DFT results

| Crystal | Theory | Remark | EF − Ev at the interface [eV] |
|---|---|---|---|
| CaNi on amorphous SiO2 | r²SCAN with HSE06 band edges | a learned potential made the glass; doubtful | 6.10 |